## reduced-density amorphous InGaZnO4 (ρ = 5.24 g cm⁻³), O atom (bonded to 1 Ga and 3 Zn; to 1 Ga and 2 Zn without the defect; 3.22 Å from the defect) at an O vacancy (charge 0; the missing O was bonded to 1 In, 2 Ga and 1 Zn; nearest metals Zn at 1.7 Å, Ga at 1.8 Å, Ga at 1.9 Å, In at 2.5 Å and Zn at 3.7 Å)
HSE06 on r2SCAN geometries results
remark: such values missed their lab check; a learned potential made the glass; the sign means little, as η is near 1
¹⁷O QCC (C_Q): 1.61 MHz